First-principles data

With r2SCAN + spin-orbit coupling, we obtain for Ti<sub>5</sub>CoGa<sub>4</sub> in P4/mmm a magnetocrystalline anisotropy constant of 0.0049 MJ/m³ and a magnetocrystalline anisotropy energy of 0.0046 meV per magnetic atom. Calculations on KV(SO<sub>4</sub>)<sub>2</sub> in R-3 with r2SCAN + spin-orbit coupling yield a magnetocrystalline anisotropy constant of -0.11 MJ/m³ and a magnetocrystalline anisotropy energy of -0.11 meV per magnetic atom. Calculations on V4Zn in I4/mmm with r2SCAN + spin-orbit coupling yield a magnetocrystalline anisotropy constant of 0.0015 MJ/m³ and a magnetocrystalline anisotropy energy of 0.0003 meV per magnetic atom. Calculations on CsSn<sub>2</sub>VBr<sub>8</sub> in P-1 with r2SCAN + spin-orbit coupling yield a magnetocrystalline anisotropy constant of 0.070 MJ/m³ and a magnetocrystalline anisotropy energy of 0.17 meV per magnetic atom. With r2SCAN + spin-orbit coupling, we obtain for Co<sub>3</sub>Ni<sub>12</sub>Cu in P4/mmm a magnetocrystalline anisotropy constant of 0.56 MJ/m³, a magnetocrystalline anisotropy energy of 0.040 meV per magnetic atom, a μ₀H_K of 1.5 T, a magnetic hardness parameter of 0.86 and an upper bound on (BH)_max of 189 kJ/m³. Calculations on Sc<sub>2</sub>CoZn in P4/mmm with r2SCAN + spin-orbit coupling yield a magnetocrystalline anisotropy constant of -0.097 MJ/m³ and a magnetocrystalline anisotropy energy of -0.042 meV per magnetic atom. With r2SCAN + spin-orbit coupling, we obtain for V<sub>2</sub>MnFe in P4/mmm a magnetocrystalline anisotropy constant of -0.0077 MJ/m³ and a magnetocrystalline anisotropy energy of -0.0006 meV per magnetic atom. Calculations on Zr<sub>2</sub>Mn<sub>2</sub>In in Cmmm with r2SCAN + spin-orbit coupling yield a magnetocrystalline anisotropy constant of 0.084 MJ/m³, a magnetocrystalline anisotropy energy of 0.026 meV per magnetic atom, a μ₀H_K of 0.23 T, a magnetic hardness parameter of 0.36 and an upper bound on (BH)_max of 125 kJ/m³. Calculations on MoMnAs<sub>2</sub> in Pmn2<sub>1</sub> with r2SCAN + spin-orbit coupling yield a magnetocrystalline anisotropy constant of 1.01 MJ/m³, a magnetocrystalline anisotropy energy of 0.41 meV per magnetic atom, a μ₀H_K of 4.6 T, a magnetic hardness parameter of 2.04 and an upper bound on (BH)_max of 61 kJ/m³. Calculations on Co1 Rh1 Y2 Zn1 in Imm2 with r2SCAN + spin-orbit coupling yield a magnetocrystalline anisotropy constant of 0.099 MJ/m³ and a magnetocrystalline anisotropy energy of 0.059 meV per magnetic atom. Calculations on Sc<sub>2</sub>VGaN in P4/mmm with r2SCAN + spin-orbit coupling yield a magnetocrystalline anisotropy constant of -0.027 MJ/m³ and a magnetocrystalline anisotropy energy of -0.013 meV per magnetic atom. Calculations on YCo<sub>3</sub>Al<sub>2</sub> in P6/mmm with r2SCAN + spin-orbit coupling yield a magnetocrystalline anisotropy constant of -0.32 MJ/m³ and a magnetocrystalline anisotropy energy of -0.058 meV per magnetic atom. Calculations on MnAlGe in Amm2 with r2SCAN + spin-orbit coupling yield a magnetocrystalline anisotropy constant of 0.11 MJ/m³ and a magnetocrystalline anisotropy energy of 0.034 meV per magnetic atom. In the lab, MnAlGe (tetragonal, P4/nmm) shows a magnetic anisotropy constant of 0.53 MJ/m³ (single crystal, 298 K, K1, easy axis c, magnetization curves). With r2SCAN + spin-orbit coupling, we obtain for zeta-Mn<sub>2</sub>N a magnetocrystalline anisotropy constant of 0.73 MJ/m³ and a magnetocrystalline anisotropy energy of 0.076 meV per magnetic atom. Calculations on VFeNi<sub>6</sub> in P4/mmm with r2SCAN + spin-orbit coupling yield a magnetocrystalline anisotropy constant of -0.37 MJ/m³ and a magnetocrystalline anisotropy energy of -0.10 meV per magnetic atom. Calculations on Sr<sub>3</sub>Cu<sub>2</sub>Fe<sub>2</sub>O<sub>5</sub>Se<sub>2</sub> in I4/mmm with r2SCAN + spin-orbit coupling yield a magnetocrystalline anisotropy constant of -0.27 MJ/m³ and a magnetocrystalline anisotropy energy of -0.18 meV per magnetic atom. With r2SCAN + spin-orbit coupling, we obtain for CrWF<sub>6</sub> in R-3 a magnetocrystalline anisotropy constant of -4.64 MJ/m³ and a magnetocrystalline anisotropy energy of -1.5 meV per magnetic atom. Calculations on Mn<sub>2</sub>Pd<sub>3</sub>Pt<sub>3</sub> in Pmmm with r2SCAN + spin-orbit coupling yield a magnetocrystalline anisotropy constant of 0.23 MJ/m³ and a magnetocrystalline anisotropy energy of 0.086 meV per magnetic atom. Calculations on MgNi<sub>9</sub>Al<sub>2</sub> in P4/mmm with r2SCAN + spin-orbit coupling yield a magnetocrystalline anisotropy constant of 0.024 MJ/m³ and a magnetocrystalline anisotropy energy of 0.0022 meV per magnetic atom. With r2SCAN + spin-orbit coupling, we obtain for CoIr6Zn in C2/m a magnetocrystalline anisotropy constant of 0.53 MJ/m³ and a magnetocrystalline anisotropy energy of 0.37 meV per magnetic atom. Calculations on TaCoAu2 in P4mm with r2SCAN + spin-orbit coupling yield a magnetocrystalline anisotropy constant of 0.27 MJ/m³ and a magnetocrystalline anisotropy energy of 0.11 meV per magnetic atom. With r2SCAN + spin-orbit coupling, we obtain for MnNi<sub>2</sub> in I4<sub>1</sub>/amd a magnetocrystalline anisotropy constant of -0.086 MJ/m³ and a magnetocrystalline anisotropy energy of -0.0062 meV per magnetic atom. Calculations on Fe2Rh3Zn in P4/mmm with r2SCAN + spin-orbit coupling yield a magnetocrystalline anisotropy constant of 0.19 MJ/m³, a magnetocrystalline anisotropy energy of 0.046 meV per magnetic atom, a μ₀H_K of 0.35 T, a magnetic hardness parameter of 0.36 and an upper bound on (BH)_max of 273 kJ/m³. Calculations on Y<sub>2</sub>Co<sub>2</sub>Zn<sub>3</sub> in C2/m with r2SCAN + spin-orbit coupling yield a magnetocrystalline anisotropy constant of 0.068 MJ/m³ and a magnetocrystalline anisotropy energy of 0.026 meV per magnetic atom.